Simulation summary

Calculations on VCrSe2 (vanadium chromium selenide) in C2/m (+2.4% [010] uniaxial strain) with PBE yield a magnetic moment per atom of 0.00 Bohr magnetons per atom. Calculations on the Fe-Co-Ni-Au compound FeCo2Ni4Au in Pmm2 ((100) plane strained biaxially by +2%) with PBEsol yield a magnetic moment per atom of 1.04 Bohr magnetons per atom. Calculations on MgFeCr4O8 (magnesium iron chromium oxide) in Imm2 (-1.5% [100] uniaxial strain) with PBE yield a magnetic moment per atom of 0.29 Bohr magnetons per atom. Calculations on the Ir-Co compound IrCo in R-3m (-0.8% [11-20] uniaxial strain) with PBE (remark: not the ground state) yield a magnetic moment per atom of 0.83 Bohr magnetons per atom.